First-principles data

Q: What does DFT-PBEsol give for Ca3 Ge1 O1 (Imma, #74) ((001) in-plane biaxial strain of +1.5%)?
A: The energy relative to the unstrained cell is 3.939 meV/atom and the mean in-plane stress, positive in tension is 2.012 GPa.

Q: What does hybrid DFT (HSE06) give for Ge3 S2 Se1 Te3 (R3, #146)?
A: The density of states within about 0.2 eV of the Fermi level is 0.386 states/eV per atom.

Q: What does DFT-PBEsol give for Ag1 In1 Mn2 Te4 (I-42m, #121) ((001) in-plane biaxial strain of -1.5%) (remark: without LO-TO splitting)?
A: The highest zone-center phonon is 203 cm-1.

Q: What does DFT-PBEsol give for Be4 Cd1 S1 Se4 (Imm2, #44)?
A: The static dielectric constant is 9.

Task: estimate the DFT-PBEsol result for As2 Cu2 K1 Na3 (Pm, #6).
Answer: bulk modulus 30 GPa

Task: estimate the hybrid DFT (HSE06) result for Ag2ZnPbS4 (I-4).
Answer: formation energy -0.4 eV/atom

Task: estimate the PET-OMAD-S (machine-learned potential) result for Ag1 As1 Ca1 (I4/mmm, #139) (lattice fixed to that of CaLiAs) (remark: without LO-TO splitting).
Answer: highest zone-center phonon 204 cm-1

Task: estimate the DFT-PBEsol result for PdSe (P42/mmc) (at 1.5 GPa).
Answer: resistivity times mean free path, ρλ (in the basal plane) 82.04 10⁻¹⁶ Ω m² and resistivity times mean free path, ρλ (along c) 41.19 10⁻¹⁶ Ω m²

Task: estimate the DFT-PBEsol result for Al1 As5 Ga2 In2 (I-4m2, #119) (biaxially strained by +1.6% in the (001) plane, cell otherwise fixed).
Answer: energy relative to the unstrained cell 5.424 meV/atom and mean in-plane stress, positive in tension 2.115 GPa

Q: What does hybrid DFT (HSE06) give for beta-ZrSi (Cmcm) (+3% biaxial strain in the (010) plane, other dimensions held) (remark: doubtful)?
A: The mean Fermi velocity is 4.773 10⁵ m/s.

Task: estimate the DFT-PBEsol result for Na2 P2 Th1 (P-3m1, #164) (+4.5% [0001] uniaxial strain, lateral dimensions fixed).
Answer: static dielectric constant 23

Q: What does DFT (r2SCAN) give for H1 Mg1 Sb1 Sr1 (P3m1, #156)?
A: The hole mass (harmonic mean over directions) is 0.455 m_e.

Q: What does PET-OMat-S (machine-learned potential) give for As1 Sc2 Te1 (P6₃/mmc, #194) ((0001) in-plane biaxial strain of -3%) (remark: without LO-TO splitting)?
A: The highest zone-center phonon is 257 cm-1.

Task: estimate the hybrid DFT (HSE06) result for Hg1 Na2 S4 Si1 (I-42m, #121).
Answer: computed smallest direct gap 2.812 eV and hole mass (harmonic mean over directions) 1.309 m_e

Q: What does DFT (r2SCAN) give for Ba2 Cd1 O6 Te1 (R-3, #148) ((0001) in-plane biaxial strain of +2.4%)?
A: The lattice constant a is 6.068 Å, the lattice constant c is 14.21 Å, the density is 6.715 g/cm³, the mean distance to the nearest neighbour is 2.160 Å, the shortest distance from Ba to its first shell of neighbours is 2.839 Å and the longest distance from Ba to its first shell of neighbours is 3.241 Å.

Task: estimate the PET-MAD-S 1.6 (machine-learned potential) result for As1 Li1 Mg1 Pt1 (F-43m, #216).
Answer: lowest optical phonon at the zone centre (negative if imaginary) 67.08 cm⁻¹

Q: What does DFT-PBEsol give for In3 Ta1 (I4/mmm, #139) (remark: without LO-TO splitting)?
A: The highest zone-center phonon is 164 cm-1.

Q: What does PBEsol+DMFT give for Ga2 Ni1 Rh3 (P-3m1, #164) (+0.75% shear deformation between [0001] and [11-20])?
A: The largest lasting moment of a d shell in the paramagnet is 0.579 μB, the largest instantaneous moment of a d shell is 1.190 μB and the mass enhancement of the quasiparticles is 1.830.

Q: What does hybrid DFT (HSE06) give for Ag1 Mg2 Sc1 (F-43m, #216)?
A: The formation energy is -0.1 eV/atom.

Q: What does r2SCAN+D3(BJ)-ATM give for Ba3 S1 Se3 Sr1 (Pmmm, #47)?
A: The static dielectric constant is 12.

Q: What does DFT (r2SCAN) give for K3Au2Br (P4/mmm) (remark: without LO-TO splitting)?
A: The highest zone-center phonon is 149 cm-1.

Q: What does DFT (r2SCAN) give for Al4 Cu5 W1 (P4/mmm, #123)?
A: The volume is 13 Å³/atom.

Q: What does PBEsol+SOC give for Ni3Co4Ge2 (P-3m1)?
A: The density of states within about 0.2 eV of the Fermi level is 1.149 states/eV per atom, the largest spin moment on one atom is 1.219 μB and the largest orbital moment on one atom, in size is 0.068 μB.

Task: estimate the r2SCAN+D3(BJ)-ATM result for In1 S3 Sb1 (Cmc2₁, #36).
Answer: volume 24 Å³/atom